First-principles data

Crystal, Symmetry, Case, Theory, Defect formation energy [eV]
tetragonal ScPtAu, I4mm, "V_{Au}⁰, vs. pure elements, 27 atoms/cell", LDA+SOC, 1.5